With DFT (PBEsol), we obtain for the (110) surface of B2 nickel monoaluminide (6.1 Å thick film) a ⟨dNN⟩ of 2.435 angstrom, an extent of the slab's atomic coordinates along the surface normal of 4.218 angstrom and a smallest interatomic separation of 2.386 angstrom.
Calculations on L21 MnFe₂Si with DFT (PBEsol) yield a near-Fermi-level density of states (DOS, window half-width ≈ 0.2 eV) of 1.002 states/eV per atom, an average Fermi velocity of 1.349 10⁵ m/s, a spin polarization ratio near the Fermi energy of 97.77 % and a maximum atom-resolved spin moment of 2.374 μ_B.
With DFT (PBEsol), we obtain for CuSn₄ in #68 a bulk modulus K of 62 GPa.
With PET-OMat-S (machine-learned potential), we obtain for vanadium on the titanium site in ordered Zr₀.₅Ti₀.₅Si in #31 (site fraction 1/8) a ΔE_sub of 0.92 eV.
With DFT (PBEsol), we obtain for K₄Zn₃CdO₆ in #1 an electron band mass of 0.23 m0.
Calculations on a (001) film of MgO (about 10 Å thick) with hybrid DFT (HSE06) yield a calculated VBM–CBM gap of 4.97 eV.
Calculations on a neutral cobalt antisite on the nickel site in CoNi in #166 (32-site supercell, μ_Ni at the Ni-rich limit) with MACE-MPA-0 (machine-learned potential) yield a formation energy E_f of -0.07 eV.
With RPBE, we obtain for the (0001) surface of C40 vanadium disilicide (6.3 Å thick film) a magnetic moment per atom of 0.33 Bohr magnetons per atom.
Calculations on a neutral Co-on-Al antisite in B2 CoAl in Pm-3m (32-atom cell, Co-rich) with SevenNet-0 (machine-learned potential) yield a formation energy E_f of 0.39 eV.
With DFT (PBEsol), we obtain for titanium on the vanadium site in VOF (vanadium(III) oxyfluoride) in #166 (site fraction 1/8) a lattice parameter along the a axis of 3.364 angstrom, a lattice constant c of 17.59 angstrom, a ⟨dNN⟩ (dopant site, 8-fold coordination) of 2.126 angstrom and a change in average atomic volume of 0.592 %.
With DFT (PBE), we obtain for nitrogen on the oxygen site (6-fold site) in tetragonal perovskite potassium niobate (site fraction 1/24) a lattice parameter along the a axis of 4.004 angstrom, a lattice constant c of 4.205 angstrom, an average distance from the dopant site to its nearest neighbor of 1.895 angstrom and a change in average atomic volume of 0.101 %.
Calculations on In₂Ga₂SbAs₃ in #6 with DFT (PBE) yield a density of 5.246 g/cm^3, a ⟨dNN⟩ of 2.587 angstrom, a lattice parameter along the a axis of 7.466 angstrom, a unit-cell edge length b of 4.301 angstrom, a lattice constant c of 14.32 angstrom and a β angle of the conventional unit cell of 100.0 deg.
Calculations on Ge substituting for Ga in Al3GaO6 in Cm (1 in 4) with DFT (r2SCAN) (remark: doubtful: it includes the strain energy of another functional's geometry) yield a ΔE_sub of 3.28 eV.
Calculations on the (112̄0) surface of ordered Cs₀.₅K₀.₅Br in #166 (5.0 Å thick film) with DFT (PBE) yield a ⟨dNN⟩ of 3.241 angstrom, an extent of the slab's atomic coordinates along the surface normal of 2.650 angstrom and a smallest interatomic separation of 3.161 angstrom.
With MACE-MPA-0 (machine-learned potential), we obtain for monoclinic AlNbO4 in C2/m a G_VRH of 71.64 GPa, an isotropic Young's modulus in the Voigt–Reuss–Hill (VRH) scheme of 187.2 GPa, a Voigt-Reuss-Hill Poisson ratio ν_VRH of 0.307, an aggregate compressional wave velocity VP of 7.886 km s⁻¹, a transverse elastic wave velocity in the polycrystal of 4.163 km s⁻¹ and an elastic Debye temperature θD of 600.0 K.
With DFT (PBE), we obtain for vanadium on the titanium site in Ti₂HfCN₂ in #139 (site fraction 1/10) a ΔE_sub of 1.49 eV.